Calculated properties

crystal & symmetry & system & method & isotropic surface stress f (tensile positive) [N/m] \\
\hline
marcasite FeTe2 & Pnnm & (1 0 0) surface plane, terminated by a half layer of Fe, with Te beneath & r²SCAN & 0.9 \\
Dy5Tl3 & P63/mcm & (0001) surface, ending in half a plane of Dy over Dy3Tl3 & r²SCAN & 0.2 \\
YP5 & P21/m & (10-1) surface, ending in P over YP2 & r²SCAN & 1.0 \\
titanium tantalum nitride Ti4TaN4 & I4/m & (0 0 1) surface plane, Ti4TaN4-terminated, with Ti4TaN4 beneath & r²SCAN & 3.2 \\
lead indium sulfide PbIn2S4 & Pnma & (0 0 1) surface plane, S-terminated, with PbS beneath & r²SCAN & 1.0 \\
hafnium nitride Hf2N & Pnnm & (1 1 0) surface plane, Hf-terminated, with Hf and 2 N beneath & r²SCAN & 1.5 \\
Hf-Sn compound HfSn & P213 & (1 1 0) surface plane, Sn-terminated, with HfSn beneath & r²SCAN & 0.7 \\
thorium germanide Th2Ge & I4/mcm & (1 0 1) surface plane, Th-terminated, with Ge beneath & r²SCAN & 1.8 \\
iridium zinc boride Ir4ZnB3 & Pmmm & (0 0 1) surface plane, terminated by a half layer of Zn, with Ir, B and Ir beneath & r²SCAN & -0.2 \\
B33 NiTi & - & (0 1 0) surface plane, Ti-terminated, with Ni beneath & r²SCAN & 1.5 \\
SrVB2O6 & P-1 & (1 0 -1) surface plane, O-terminated, with a half layer of Sr and B beneath & r2SCAN+U & 1.0 \\
La2LiHO3 & Immm & (1 0 1) surface plane, terminated by a half layer of LiO, with O beneath & r²SCAN & -0.3 \\
manganese rhodium arsenide MnRhAs & P-62m & (10-10) surface plane, Mn-terminated, with As beneath & r²SCAN & 2.3 \\
MnP-type FeAs & - & (0 0 1) surface plane, As-terminated, with Fe beneath & r²SCAN & -0.2 \\
PuS & R-3m & (01-12) surface, ending in PuS over PuS & r²SCAN & 0.3 \\
CuTa2O6 & P42/mnm & (001) surface, ending in half a plane of CuO2 over TaO2 & r²SCAN & -0.8 \\